Simulation summary

Calculations on berthierite (FeSb2S4) (ε_biax = +2.4% in the (001) plane) with r2SCAN yield a theoretical minimum direct energy gap of 0.953 eV.